When the reaction Mo((CH3)3CN)2(N(CH3)2)(NH)* → Mo((CH3)3CN)2(NH)* + N(CH3)2* on Mo/N-terminated β-Mo2N(001) is calculated with rev-vdW-DF2 (remark: this method puts whole depositions too far uphill; the program warned about an electronic state), the energy of reaction with all species adsorbed separately is 0.31 eV. We ran rev-vdW-DF2//r2SCAN+rVV10 on the reaction O-H* + Ru(dmbd)(CO)3 → O-Ru(CO)3(dmbd·H)* (Ru(dmbd)(CO)3 = tricarbonyl(2,3-dimethylbutadiene)ruthenium) on hydroxylated m-ZrO2(-111), bridging OH coverage 4.5 nm⁻² (1.33 nm² supercell) (remark: not checked against measurements) and found that its reaction energy to the adsorbed products relative to the separated reactants (annealed surface) is -0.26 eV. When the decomposition NH3* → NH2* + H* over Si-terminated IrSi(011), indexed with b < a < c is calculated with RPBE//rev-vdW-DF2 (remark: not checked against measurements), the energy of reaction with all species adsorbed separately is 0.01 eV. We ran rev-vdW-DF2 on r2SCAN+rVV10 geometries on the reaction Ca-O + H2O → Ca-OH + H-O of one molecule with one Ca-O bond in amorphous CaMgSi2O6 (at one 2.27 Å bond picked as typical, with the attacked Ca bonded to 6 O, and the leaving O to 1 Si and 2 Ca at angles of 117° and 135° to the bond) (remark: the same calculation in r2SCAN+rVV10 missed its lab check on reaction energies; a learned potential made the glass; other bonds change too; the search is unsure in glasses with a metal; the attacked bond doesn't fully break) and found that its reaction energy relative to the gas-phase molecule and the pristine glass (negative = exothermic) is 0.63 eV. When Al(CH3CH(CH2)CH3)F2* → Al(CH3CH(CH2)CH3)F* + F* on the Al-terminated Al3Ta(110) surface is calculated with r2SCAN+rVV10//rev-vdW-DF2 (remark: this method puts whole depositions too far uphill), the energy of reaction with all species adsorbed separately is 0.84 eV. We ran optB88-vdW//rev-vdW-DF2 on the reaction dmpd* → CH3C(CH2)CHC(CH2)CH2* + H* on Ru(10-15) (dmpd: 2,4-dimethylpentadienyl) (remark: not checked against measurements) and found that its energy of reaction with all species adsorbed separately is 0.03 eV. We ran rev-vdW-DF2//r2SCAN+rVV10 on the etch step (*Si)2SiF2 + F2(g) → (*Si)SiF3 + *SiF (F2 breaking the Si-Si back bond; once the site has reacted with 1 F2) on F-terminated Si(111) with one F per top-layer Si atom (1.15 nm² surface cell) (remark: not checked against measurements; an adsorbed atom ends beneath the surface; an adsorbed atom starts beneath the surface) and found that its reaction energy ΔE = E(product) − E(separated reactants), most favorable site found is -7.11 eV. When the reaction Mo(cht)(CO)3 → Mo(cht)(CO)3* (between the inhibitors; Mo(cht)(CO)3 = tricarbonyl(cycloheptatriene)molybdenum) at a full inhibitor layer of bis(dimethylamino)dimethylsilane (bound by SiMe2(NMe2)2 → SiC6H17N2* + ½ H2; 2.0 per nm²) on bare Mo(110) (1.54 nm² cell) is calculated with r2SCAN+rVV10 (remark: not checked against measurements; the inhibitors move aside, over an unknown barrier), the ΔE_rxn (separated reactants → adsorbed products) is -3.00 eV. We ran optB88-vdW//rev-vdW-DF2 on Br atom transfer from adsorbed MoOBr to the Si-terminated (112) surface of tetragonal MoSi2, leaving MoO* (remark: this method puts whole depositions too far uphill) and found that its energy of reaction with all species adsorbed separately is 0.22 eV. We ran rev-vdW-DF2 on the reaction Rh(cyclo[CH2CH2CHCHCH2CHCHCH])(EtCp)* → Rh(EtCp)* + cyclo[CH2CH2CHCHCH2CHCHCH]* on Rh(211) (remark: this method puts whole depositions too far uphill) and found that its energy of reaction with all species adsorbed separately is -0.98 eV. When the reaction CH3* + H* → CH2* + H2(g) (elimination from an adsorbed fragment; the group's H leaves with the other site's H, and its C atom bonds to that site) at two neighbouring top atoms (Si-CH3 and Si-H) on otherwise H-covered 4H-SiC(0001) (0.98 nm² cell) is calculated with rev-vdW-DF2//r2SCAN+rVV10 (remark: not checked against measurements), the reaction energy ΔE with the products at infinite separation is 2.46 eV, the reaction energy (to the adsorbed products, before desorption) is 2.41 eV and the desorption energy of the gas-phase product is 0.05 eV. When the reaction MoOF4 → MoF4* + O* at a full inhibitor layer of butanethiol (bound by BuSH → C4H9* + S* + ½ H2; 2.7 per nm²) on W(110) (clean surface) (1.48 nm² supercell) is calculated with r2SCAN+rVV10 (remark: not checked against measurements; the inhibitors move aside, over an unknown barrier), the ΔE_rxn (separated reactants → adsorbed products) is -2.59 eV. We ran rev-vdW-DF2 on Ta(NH)F4* decomposition to TaF4* and NH* over the N-terminated (10-11) facet of epsilon-TaN (remark: this method puts whole depositions too far uphill) and found that its energy of reaction with all species adsorbed separately is -0.40 eV. We ran optB88-vdW//rev-vdW-DF2 on Cl ligand detachment on Al-terminated Al3Ti(110) (Al(CH3CH(CH3)O)Cl → Al(CH3CH(CH3)O) + Cl, all species adsorbed) (remark: this method puts whole depositions too far uphill) and found that its energy of reaction with all species adsorbed separately is 0.94 eV. When the reaction O-H* + HfCp(NMe2)3 → O-Hf(C5H5)(NMe2)2* + HNMe2 (HfCp(NMe2)3 = (cyclopentadienyl)tris(dimethylamido)hafnium) at a full inhibitor layer of butanoic acid (bound by nPrCOOH + OH* → C4H7O2* + H2O; 3.4 per nm²), less one molecule per cell, on amorphous SiO2 surface with an OH density of 4.1 nm⁻² (1.45 nm² supercell) is calculated with rev-vdW-DF2//r2SCAN+rVV10 (remark: not checked against measurements; one patch of a glass that a learned potential made; the slab has a lower form), the ΔE_rxn (separated reactants → adsorbed products) is -1.89 eV. When SiBr3Cl* → SiBr2Cl* + Br* on the Si-terminated NbSi2(10-12) surface is calculated with optB88-vdW//rev-vdW-DF2 (remark: not checked against measurements), the energy of reaction with all species adsorbed separately is -1.35 eV.